Calculated properties

When MgAl10O16 [R3m] is calculated with r2SCAN (remark: the crystal is unstable), the negative of the reaction energy with ice is 0.50 eV per molecule.